Calculated properties

rhombohedral Al₂O₃ (aluminum oxide) (R3̄c), corundum structure, (0001)[1̄100] shear, all other stress components relaxed | r²SCAN | lowest phonon frequency at 14% shear strain (small-supercell wavevectors, translational modes excluded, negative if imaginary): 5.37 THz | lowest phonon frequency at 17.5% shear strain (small-supercell wavevectors, translational modes excluded, negative if imaginary): 3.08 THz
amorphous InGaZnO₄ (a-InGaZnO₄), In atom (bonded to 5 O; 2.72 Å from the defect) at an O vacancy holding one H (charge +1; as H on metal; the missing O was bonded to 2 In and 1 Ga; nearest metals Ga at 1.9 Å, In at 2.1 Å, In at 2.7 Å, In at 3.5 Å and In at 3.6 Å) | HSE06 on r²SCAN geometries (remark: such values missed their lab check, which had only other elements; a learned potential made the glass) | C_Q (e²qQ/h) of ¹¹⁵In: -294 MHz